Simulation summary

r2SCAN+rVV10 gives cubic MnCr$_2$Te$_4$ in Fd-3m a theoretical E$_g$ of 0.0 eV. r²SCAN gives orthorhombic Na$_2$PO$_3$F in P2$_1$2$_1$2$_1$ a theoretical E$_g$ of 5.5 eV. HSE06 predicts that Ca9Ga10Nb2Si6O42 in P1 has a theoretical E$_g$ of 2.2 eV. r²SCAN gives SmPd3S4 in Pm-3n (remark: 4f levels left out) a theoretical E$_g$ of 0.0 eV. GW (G0W0@r2SCAN) predicts that Y3SbO7 in Cmcm has a theoretical E$_g$ of 5.5 eV. HSE06 gives orthorhombic Cs$_2$PdCl$_2$F$_2$ in Cmmm a theoretical E$_g$ of 3.5 eV. r²SCAN predicts that Ca5Al in Cmmm has a theoretical E$_g$ of 0.0 eV. HSE06 predicts that Bi2Sn3Se6 in R-3m has a theoretical E$_g$ of 0.4 eV. HSE06 predicts that monoclinic Bi$_6$ZnO$_7$(PO$_4$)$_2$ in C2 has a theoretical E$_g$ of 4.1 eV. HSE06 gives AgHfO(PO4) in C2/c a theoretical E$_g$ of 4.6 eV. HSE06 predicts that hexagonal BaCdOSe in P6$_3$mc has a theoretical E$_g$ of 2.7 eV. r²SCAN predicts that trigonal Cs$_3$Tl(SeO$_4$)$_2$ in P-3m1 has a theoretical E$_g$ of 4.1 eV. HSE06 predicts that monoclinic KInSiSe$_2$S in C2/m has a theoretical E$_g$ of 2.0 eV. HSE06 gives monoclinic NaMnBrF$_2$ in P2$_1$/m a theoretical E$_g$ of 4.9 eV. r²SCAN gives orthorhombic Ta$_2$Nb$_{10}$RhAu$_3$ in Pmmm a theoretical E$_g$ of 0.0 eV. HSE06 predicts that YbY2S4 in I-42d has a theoretical E$_g$ of 1.7 eV.